First-principles data

Calculations on Zn<sub>Ga</sub> (site 6 of 7) in Ga<sub>7</sub>As<sub>5</sub>Sb<sub>2</sub> in R3m, #160 (doped with 3.57% zinc) with r2SCAN yield a length of lattice vector a of 4.091 angstrom, a c-axis lattice parameter of 70.65 angstrom, an average of the 4 shortest interatomic distances from the doping site of 2.499 angstrom and an atomic volume change ΔΩ/Ω<sub>0</sub> of -0.365 %. Calculations on La<sub>2</sub>IrAg in R-3m, #166 with vdW-DF-cx (remark: doubtful) yield an average DOS within approximately ±0.2 eV of the Fermi level of 0.415 states/eV per atom. With MACE-MPA-0 (machine-learned potential), we obtain for MoPd<sub>2</sub> in Cmcm, #63 a heat of formation of -0.1 eV atom⁻¹. With mBEEF, we obtain for Cs<sub>3</sub>Rb<sub>2</sub>I<sub>5</sub> (100) in C2/m, #12 (t<sub>film</sub> = 7.6 Å) a calculated smallest direct gap of 3.222 eV. With r2SCAN, we obtain for a neutral Se vacancy (next to 1 Mn and 2 Pt) in a sheet of MnPt2Se6 (27-atom cell) (remark: doubtful: the moment doesn't fit the electron count, so bands are partly filled on this k-mesh) a total spin magnetic moment of the cell of 9.5 μB and a largest local magnetic moment (spin contribution) of 3.803 μB. Calculations on Ga<sub>Si</sub> in CaPd<sub>2</sub>GeSi in I4mm, #107 (1 out of 5) with r2SCAN yield a ΔE<sub>sub</sub> of 0.1 eV. With PBEsol, we obtain for Be<sub>Li</sub> in LiB<sub>6</sub>C in Amm2, #38 (1 out of 8) a calculated largest gap near E<sub>F</sub> of 0.986 eV and a calculated HOMO-LUMO gap of 0.000 eV. With r2SCAN+D3(BJ), we obtain for ZrTi<sub>2</sub>Nb<sub>2</sub>N<sub>5</sub> (110) in I4mm, #107 (t<sub>film</sub> = 4.4 Å) a workfunction of 2.6 eV. Calculations on RuCo<sub>6</sub>Rh<sub>2</sub> in Immm, #71 with MACE-MPA-0 (machine-learned potential) yield a heat of formation of 0.1 eV atom⁻¹. With r2SCAN+D3(BJ)-ATM, we obtain for Ag<sub>Pd</sub> in ZrPd<sub>2</sub>O<sub>6</sub> in P-31m, #162 (1 out of 6) a ΔE<sub>sub</sub> of 2.7 eV. With LDA, we obtain for Cu<sub>Al</sub> in Ti<sub>3</sub>Al in P6<sub>3</sub>/mmc, #194 (1 out of 12) (remark: doubtful: it includes the strain energy of another functional's geometry) a ΔE<sub>sub</sub> of 1.5 eV. Calculations on TaSi3Ge4 in P-43m with r2SCAN yield an average DOS within approximately ±0.4 eV of the Fermi level of 0.479 states/eV per atom and a formation energy referenced to the F-43m phases of SiGe and TaGe of 153.5 meV per atom. With HSE06, we obtain for the (010) surface of La6SbTe3S2 in C2/m (19.6 Å film) a workfunction of 2.4 eV. With HISS, we obtain for V<sub>Pt</sub>[0] (site 3 of 5) in NbMnPt<sub>14</sub> in P4/mmm, #123 (32-atom supercell) (remark: doubtful) a total spin magnetic moment of the cell of 18.82 μB. With HSE06, we obtain for TaCo<sub>2</sub>B<sub>4</sub> (001) in Immm, #71 (t<sub>film</sub> = 12.4 Å) an average DOS within approximately ±0.2 eV of the Fermi level of 0.314 states/eV per atom. With r2SCAN+D3(BJ)-ATM, we obtain for Sr<sub>3</sub>CaS<sub>4</sub> (110) in P4/mmm, #123 (t<sub>film</sub> = 14.7 Å) an electron affinity χ of 1.9 eV.